DFT results

r2SCAN run on sodium lutetium sulfide (space group R-3m, #166), at 300 K finished: frequency ω at which the normalized cumulative κL of 100 nm grains reaches 50% = 78 cm-1, frequency ω at which the normalized cumulative κL of 100 nm grains reaches 90% = 170 cm-1
r2SCAN+U run on Cu2FeAlO4 (space group P-3m1), at 300 K finished: frequency ω at which the normalized cumulative κL of 100 nm grains reaches 50% = 155 cm-1, frequency ω at which the normalized cumulative κL of 100 nm grains reaches 90% = 364 cm-1
r2SCAN run on Nb2O8TiZn (space group P2, #3), at 300 K finished: frequency ω at which the normalized cumulative κL of 100 nm grains reaches 50% = 83 cm-1, frequency ω at which the normalized cumulative κL of 100 nm grains reaches 90% = 276 cm-1
r2SCAN run on BLa3N2O3 (space group Pnma, #62), at 300 K finished: frequency ω at which the normalized cumulative κL of 100 nm grains reaches 50% = 71 cm-1, frequency ω at which the normalized cumulative κL of 100 nm grains reaches 90% = 269 cm-1
r2SCAN run on AgAu2O4 (space group I41/a), at 600 K finished: frequency ω at which the normalized cumulative κL of 100 nm grains reaches 50% = 68 cm-1, frequency ω at which the normalized cumulative κL of 100 nm grains reaches 90% = 179 cm-1
r2SCAN run on Al5As3S3 (space group Pmm2), at 300 K finished: frequency ω at which the normalized cumulative κL of 100 nm grains reaches 50% = 86 cm-1, frequency ω at which the normalized cumulative κL of 100 nm grains reaches 90% = 155 cm-1
r2SCAN run on As2Ni4Sb2Zr3 (space group I-42m, #121), at 600 K finished: frequency ω at which the normalized cumulative κL of 100 nm grains reaches 50% = 73 cm-1, frequency ω at which the normalized cumulative κL of 100 nm grains reaches 90% = 171 cm-1
r2SCAN+rVV10 run on I3IrTe6 (space group R-3c, #167), at 300 K finished: frequency ω at which the normalized cumulative κL of 100 nm grains reaches 50% = 40 cm-1, frequency ω at which the normalized cumulative κL of 100 nm grains reaches 90% = 105 cm-1
r2SCAN run on ScInIrO6 (space group P-31c), at 600 K finished: frequency ω at which the normalized cumulative κL of 100 nm grains reaches 50% = 71 cm-1, frequency ω at which the normalized cumulative κL of 100 nm grains reaches 90% = 220 cm-1
r2SCAN run on Cl18K2Nb6Sr (space group R-3, #148), at 300 K finished: frequency ω at which the normalized cumulative κL of 100 nm grains reaches 50% = 28 cm-1, frequency ω at which the normalized cumulative κL of 100 nm grains reaches 90% = 48 cm-1
r2SCAN run on FeMo3S4 (space group P-1, #2), at 600 K finished: frequency ω at which the normalized cumulative κL of 100 nm grains reaches 50% = 59 cm-1, frequency ω at which the normalized cumulative κL of 100 nm grains reaches 90% = 228 cm-1
r2SCAN run on europium aluminum borate (space group C2, #5), at 300 K finished: frequency ω at which the normalized cumulative κL of 100 nm grains reaches 50% = 158 cm-1, frequency ω at which the normalized cumulative κL of 100 nm grains reaches 90% = 364 cm-1
r2SCAN run on Ba3AlN3 (space group P63/m), at 300 K finished: frequency ω at which the normalized cumulative κL of 100 nm grains reaches 50% = 46 cm-1, frequency ω at which the normalized cumulative κL of 100 nm grains reaches 90% = 221 cm-1
r2SCAN+rVV10 run on CsNaTe (space group P4/nmm, #129), at 300 K finished: frequency ω at which the normalized cumulative κL of 100 nm grains reaches 50% = 36 cm-1, frequency ω at which the normalized cumulative κL of 100 nm grains reaches 90% = 87 cm-1
r2SCAN run on tetragonal CuO2Sr, at 600 K finished: frequency ω at which the normalized cumulative κL of 100 nm grains reaches 50% = 124 cm-1, frequency ω at which the normalized cumulative κL of 100 nm grains reaches 90% = 303 cm-1
r2SCAN run on ordered Ge0.5Si0.5 (space group Pmma, #51), at 300 K finished: frequency ω at which the normalized cumulative κL of 100 nm grains reaches 50% = 108 cm-1, frequency ω at which the normalized cumulative κL of 100 nm grains reaches 90% = 230 cm-1